Computed values

- Ag2Sb2SeS5 (Cm): r2SCAN formation energy from the elements -0.14 eV per atom